Computed values

[r2SCAN+rVV10] Ag1 Au2 Ge1 Se4 (space group I222): 4p orbital population per Ge atom (occupied states) = 2.3, 4p orbital population per Se atom (occupied states) = 4.5, band center ε_4p − E_F of occupied Se states = -2.79 eV
[r2SCAN+rVV10] Ag1 B1 F6 Pb1 (space group P1): average electron effective mass = 1.20 m0
[r2SCAN meta-GGA] La5RhZn4 (space group P4/mmm): energy width ΔE of the hyperbolic window = 0.00 eV, mean interband ε″ (800–2500 nm) = 40
[r2SCAN meta-GGA] Al1 Ga1 Mg1 S4 (space group Imma): ΔE(VB1–VB2) = 0.22 eV
[r2SCAN meta-GGA] Pt1 Zr5 (space group Cmmm): energy width ΔE of the hyperbolic window = 0.00 eV, mean interband ε″ (800–2500 nm) = 60
[r2SCAN+SOC] SrLa4ON4 (space group I4/m): spin splitting ΔE_VB = 0.00 meV, α (VB spin splitting) = 0.00 eV Å, conduction-band spin splitting = 0.00 meV, conduction-band spin-splitting coefficient α = 0.00 eV Å
[r2SCAN+U] Mg14 Mn1 O16 Sr1 (space group Pmmm): net spin moment = 0.0 Bohr magnetons per atom
[r2SCAN meta-GGA] As7 Cu9 Mn3 Pr2 (space group P-6) (remark: 4f moments left out): log-log slope of magnetic moment versus volume = 0.33, bulk modulus −V(∂P/∂V) = 102 GPa
[r2SCAN meta-GGA] CaLaMgZn (space group P4mm): imaginary part of the dielectric constant due to interband transitions at 0.5 eV = 74, imaginary part of the dielectric constant due to interband transitions at 0.75 eV = 62, imaginary part of the dielectric constant due to interband transitions at 1 eV = 29, imaginary part of the dielectric constant due to interband transitions at 1.25 eV = 25, imaginary part of the dielectric constant due to interband transitions at 1.5 eV = 22, imaginary part of the dielectric constant due to interband transitions at 2 eV = 16
[r2SCAN meta-GGA] Fe2Pd7Pt2 (space group P-1): bulk modulus B = 196 GPa
[r2SCAN meta-GGA] Ge2 P1 Ru3 Sc3 (space group P-62m): 4p orbital population per Ge atom (occupied states) = 3.2, band center ε_4p − E_F of occupied Ge states = -3.03 eV, 3p orbital population per P atom (occupied states) = 3.4, band center ε_3p − E_F of occupied P states = -5.60 eV
[r2SCAN meta-GGA] Mg1 Ni1 Sn4 (space group I4/mcm): V_zz(Mg) = -0.64 ×10²¹ V/m², η of the EFG at Mg = 0.00, magnitude of C_Q(Mg) = 3.07 MHz, highest pure quadrupole resonance frequency of magnesium = 0.920 MHz, V_zz(Ni) = -2.41 ×10²¹ V/m², η of the EFG at Ni = 0.00
[r2SCAN+U] ZnNiGe2O6 (space group C2/c): splitting between the top valence band and the next same-spin band = 0.00 eV
[r2SCAN meta-GGA] YScAgAu (space group P4mm): real part ε_1 of the complex permittivity for 633 nm light = -4.1, absorptive part ε_2 of the complex permittivity for 633 nm light = 7.5
[r2SCAN+U] Mg14 O16 Ti1 V1 (space group Pmmm): Pugh ratio (K/G) = 1.30, P-wave velocity V_P = 9.45 km/s, sound velocity v_T (shear mode) = 5.82 km/s, v_m = 6.42 km/s, Debye temperature θ_D = 903 K, minimum phonon thermal conductivity = 2.6 W m⁻¹ K⁻¹
[r2SCAN+U] La16 Ni8 O33 (space group I-4): 2p orbital population per O atom (occupied states) = 4.9, band center ε_2p − E_F of occupied O states = -3.00 eV
[r2SCAN+rVV10 shifted to the HSE06 gap] S4 Se2 V1 W2 (space group P3m1): refractive index at 589 nm (E ⊥ c) = 4.05, index of refraction for c-polarized light (589 nm) = 3.12
[r2SCAN meta-GGA] NdPtAl (space group Pnma): average net Bader charge per Nd atom = 1.49 e, average net Bader charge per Pt atom = -2.86 e, average net Bader charge per Al atom = 1.37 e
[r2SCAN+rVV10] Cl2 I4 K2 Te1 (space group C2/m): formation enthalpy = -1.1 eV/atom
[r2SCAN meta-GGA] Ge1 P2 S3 Y6 (space group C2/m): Bader volume averaged over Y sites = 15.3 Å^3, Bader volume averaged over Ge sites = 32.4 Å^3, Bader volume averaged over P sites = 30.3 Å^3, Bader volume averaged over S sites = 28.6 Å^3
[r2SCAN+rVV10] C16H13BrN2O4S (space group P-1): V_zz(S) = 16.4 ×10²¹ V/m², η of the EFG at S = 0.56, magnitude of C_Q(S) = 27.5 MHz, highest pure quadrupole resonance frequency of sulfur = 14.5 MHz, V_zz(Br) = 74.0 ×10²¹ V/m², η of the EFG at Br = 0.12
[r2SCAN+U] Co3 O6 Pa1 (space group P-1): volume per atom = 15 Å3/atom
[r2SCAN meta-GGA] La2MgZrO6 (space group P21/c): average electron effective mass = 3.60 m0
[r2SCAN meta-GGA] Ba1 Mg1 Na2 O8 P2 (space group P-3): ΔE(VB1–VB2) = 0.00 eV
[r2SCAN meta-GGA] Au2 Zn15 Zr2 (space group R-3m): unscreened Drude plasma frequency ħω_p = 3.88 eV, lowest of the three principal unscreened plasma energies = 3.78 eV, lowest plasmon frequency = 13.20 eV, solar energy absorption of an opaque layer = 41 %, visible transmittance T_vis at a film thickness of 10 nm = 23 %, energy width ΔE of the hyperbolic window = 0.00 eV
[r2SCAN meta-GGA] K2 O14 Te2 U3 (space group P-1): elastic constant C44 = 28.5 GPa, elastic constant C55 = 24.4 GPa, elastic constant C66 = 22.3 GPa, elastic constant C14 = 3.3 GPa, elastic constant C15 = 12.1 GPa, elastic constant C16 = -6.0 GPa
[r2SCAN+rVV10] Bi12 La1 Rh4 (space group Im-3): formation enthalpy = -0.3 eV/atom
[r2SCAN meta-GGA] Ge8 Ni3 Y4 (space group Pmm2): formation enthalpy = -0.7 eV/atom
[r2SCAN meta-GGA] Ge2 La1 Mn1 Ni1 (space group I-4m2): magnetisation μ_0M = 0.52 T, spin polarisation at the Fermi level = 12 %
[r2SCAN meta-GGA] Au6 Cu1 Sn1 (space group C2/m): energy width ΔE of the hyperbolic window = 0.00 eV, mean interband ε″ (800–2500 nm) = 58
[r2SCAN+rVV10] Cs3 Sc3 Te8 Zr1 (space group R-3m): average net Bader charge per Cs atom = 0.77 e, average net Bader charge per Sc atom = 1.71 e, average net Bader charge per Zr atom = 1.86 e, average net Bader charge per Te atom = -1.16 e
[r2SCAN meta-GGA] Au1 Co2 Ti3 (space group P4/mmm): electronic density of states N(E_F) with SO coupling = 0.74 per eV per atom